Calculations on MgGe₂Br₆ (space group Pa-3, cubic) with r²SCAN yield a frequency of the most intense Raman mode above 50 cm⁻¹ of 231 cm⁻¹, a Raman efficiency of the most intense line above 50 cm⁻¹ of 272.1 10⁻⁹ per cm and steradian, a total Raman scattering efficiency above 50 cm⁻¹ (excluding LO modes) of 903.8 10⁻⁹ per cm and steradian, an area fraction of the strongest peak in the Raman spectrum of 30 % and a maximum phonon frequency ω_max at the Gamma point (no NAC) of 254 cm⁻¹. With r²SCAN, we obtain for Li2Ba3Zr(PO4)4 (space group P-3) (remark: with a line 86% as strong at 988 cm⁻¹) a frequency of the most intense Raman mode above 50 cm⁻¹ of 59 cm⁻¹.